Simulation summary

SrYAuSe₂S (space group Pm)
functional: PBEsol
remark: doubtful: the cell and its end members may not have kept one structure
formation energy referenced to the P21/m phases of SrYAuSe₃ and SrYAuS₃: 17.68 meV atom⁻¹